Computed values

PBEsol on HSE06 geometries run on diamond cubic Si [Fd-3m], Pt on Si's site next to Te on Si's site, charge +1, spin 1/2, about Cs symmetry, nucleus: Pt with 3 Si at 2.32 to 2.33 Å and 1 Te at 2.59 Å, part of the defect and with the most spin (remark: transition-metal guests' couplings missed their lab check; the orbital term is left out, and may be large) finished: axial ¹⁹⁵Pt hyperfine coupling b (A∥ = a + 2b) = 198 MHz
r²SCAN run on monoclinic O2Zr, Mg(Zr)-Nb(Zr) complex, in its lowest form at each charge (remark: the pair may not be bound; the supercell may bias an open shell's anisotropy; not checked against measurements) finished: lowest principal value of the elastic dipole (positive if it expands the crystal) (charge -3, Fermi level at the valence band top) = -2.9 eV, middle principal value of the elastic dipole (positive if it expands the crystal) (charge -3, Fermi level at the valence band top) = 0.3 eV, highest principal value of the elastic dipole (positive if it expands the crystal) (charge -3, Fermi level at the valence band top) = 11.6 eV
HSE06 on r²SCAN+rVV10 geometries run on polar orthorhombic (Pca21) Hf0.5Zr0.5O2 with Al on 6.25% of the cation sites and Cl on 3.12% of the anion sites, stress-free, one quasi-random Hf15Zr15Al2O62Cl2 cell, uniform polarization reversal with the polar and spacer layers swapping roles finished: computed band gap (at the transition state) = 5.5 eV
PBEsol run on Si2Ti [Fddd], randomly distributed substitutional V on Ti sites, 11.9 per 100 lattice sites, or 36% of the Ti sites finished: density = 4.38 g/cm³, volume change from the perfect crystal with as many sites (uncertain by 0.5 points or more) = -3.6 %
ωB97M-V/SMD//B3LYP-D4 run on reaction in which ClO⁻ in water oxidizes the silicon–silicon bond of the Si model cluster SiH(SiH3)F-SiH3, 3 further explicit waters, etchant at 1 mol/L, multistep oxidation (remark: this method missed its lab check; no saddle was found, so a constrained structure stands in for it) finished: electronic energy of the first transition state relative to the separated reactants (Si-O forms) = -33.4 kJ/mol
r²SCAN+rVV10 run on Cl2 adsorbed on θ-TaN(0001), with a full layer of NH in the places of the next N, coverage 1.12 per nm², intact (remark: not checked against measurements; an idealized termination; at best metastable, as a reacted form is lower in r2SCAN+rVV10) finished: adsorption energy (negative if bound) = -0.55 eV
r²SCAN on r²SCAN+rVV10 geometries run on bare (111)-oriented platinum surface, F atom (bonded to Pt of the surface; F-surface Pt 2.03 Å) of reacted ClF3 (split into ClF (on Pt) and 2 × F (on Pt)), coverage 0.94 per nm² (remark: other products may be lower) finished: Bader charge of F (ground state) = -0.55 e, Bader charge of F (with the core hole, counting its charge) = -0.01 e, adsorbate's gain of Bader electrons with the core hole (which overstates the charge transfer) = 0.54
rev-vdW-DF2 run on cyclopentadienyl complex [HfCp(N(CH3)2)2] on the (Hf,N)-terminated HfN(100) facet finished: net Bader charge on the adsorbate = -0.42 e, work function change on adsorption (one adsorbate per 1.54 nm²) = -0.16 eV, highest harmonic wavenumber of the adsorbate = 3149 cm-1
r²SCAN with half a core hole run on amorphous InGaZnO4 of low density (5.53 g/cm³), O atom (neighbours Ga at 1.89 Å (which has 4 O), Ga at 1.92 Å (5 O), Ga at 2.05 Å (5 O), Ga at 2.07 Å (6 O)), defect-free, quenched sample 7, 1 eV broadening, energy scale calibrated to ZnO's measured peak (remark: such values missed their lab check; a learned potential made the glass) finished: onset of the O K-edge absorption (where the cross-section reaches 0.25 Mb) = 533.55 eV, centroid of the O K-edge absorption (over 528 to 548 eV) = 539.54 eV, peak energy of the O K-edge absorption (1st of 3 peaks) = 536.7 eV, peak energy of the O K-edge absorption (2nd of 3 peaks) = 540.1 eV, peak energy of the O K-edge absorption (3rd of 3 peaks) = 542.6 eV
r²SCAN+rVV10 run on GaN(10-10) with NH2 and H coadsorbed one per site on all first-layer Ga and N atoms respectively, band of the Ga-N stretch of NH2 bonded to Ga (2 modes per cell) at the reacting site after the step N-H* + HfCl4 → N-HfCl3* + HCl, 1.0 nm² cell (remark: the product may have lower forms) finished: harmonic wavenumber (intensity-weighted mean) = 617 cm-1, harmonic wavenumber with D in place of H = 594 cm-1
B3LYP-D4/C-PCM run on the intermediate in the aqueous cleavage of the Si-B bond of SiH2(OH)-BH3⁻ (a cluster model of boron-doped silicon) by water (helped by H3PO4), 3 further explicit waters, etchant at 1 mol/L, direct path with no adduct; at this point: with the bond whole finished: Si-B distance (bond to the leaving group) = 2.219 Å
HSE06-D3(BJ)//r²SCAN+rVV10 run on clean m-HfO2(001), etch step *HfF + HF(g) → *HfF-F + H (on 1 O), where F is shared with Hf (HF splitting its H-F bond; once the site has reacted with 1 HF), 1.06 nm² cell (remark: not checked against measurements; the surface is metastable, as it has a lower form) finished: adsorption energy before reaction (negative if bound) = -0.37 eV, reaction energy (from the separated reactants to the product) = -2.50 eV
transition-state theory on PBEsol with r²SCAN+rVV10's prefactor run on Cl monomer on Zn(0001) (remark: the same calculation in r2SCAN+rVV10 missed its lab check on barriers; only a scale, as the barrier is under 3 kT) finished: rate per path of hopping in the easiest direction (25 °C) = 3.5e+11 s⁻¹, rate per path of hopping in the easiest direction (100 °C) = 5.8e+11 s⁻¹, rate per path of hopping in the easiest direction (250 °C) = 1e+12 s⁻¹, rate per path of hopping in the easiest direction (400 °C) = 1.4e+12 s⁻¹
HSE06 ΔSCF on r²SCAN+rVV10 geometries run on clean (0001) surface of β-Si3N4, N atom (in C6H18N3Ti; bonded to 2 C and Ti) of reacted Ti(NMe2)4 (split into C6H18N3Ti (on N and Si) and C2H6N (on Si)), coverage 0.67 per nm² (remark: its lab check passed, but had no case like this; the surface is metastable, as it has a lower form; other products may be lower) finished: core-level N 1s binding energy (from the vacuum level of the adsorbate-free surface, calibrated to one measured line) = 403.44 eV, core-level N 1s binding-energy shift (relative to the substrate's own line) = 0.78 eV
rev-vdW-DF2 on r²SCAN+rVV10 geometries run on amorphous LaAlO3, reaction Al-O + H2 → Al-H + H-O of one molecule with one Al-O bond, at one 1.76 Å bond picked as typical, with the attacked Al bonded to 4 O, and the leaving O to 2 Al and 1 La at angles of 113° and 125° to the bond (remark: barely checked against measurements; a learned potential made the glass; other bonds change too; probably about 0.2 eV too low, to judge by coupled cluster on molecules; the search is unsure in glasses with a metal; the attacked bond doesn't fully break) finished: transition-state energy (relative to the free gas and the empty glass) = 2.25 eV
r²SCAN+rVV10 run on Ga-doped antipolar orthorhombic Pbca ZrO2 with 6.25% Ga on the cation sites and 1.56% charge-compensating O vacancies on the O sites, clamped to the polar phase's (111) plane at +3% biaxial strain, in its own lowest orientation, one quasi-random Zr30Ga2O63 cell finished: volume per cation site = 34.59 Å³, mean in-plane stress (positive if tensile) = 9.1 GPa